Within RPBE on r2SCAN geometries, Cu in solid solution in zirconium nitride ZrN [Fm-3m] (rich limits set by the pure elements or spontaneous vacancies, ignoring other compounds) (remark: the same calculation in r2SCAN missed its lab check) is found to have an equilibrium activation energy Q for diffusion via Zr vacancies in the Zr-rich limit, measured from its lowest-energy site of 5.58 eV, a Q (V_N mechanism, equilibrium, Zr-rich, from the most stable site) of 2.73 eV, a Q (V_Zr mechanism, equilibrium, N-rich, from the most stable site) of 2.65 eV and an equilibrium activation energy Q for diffusion via N vacancies in the N-rich limit, measured from its lowest-energy site of 7.68 eV.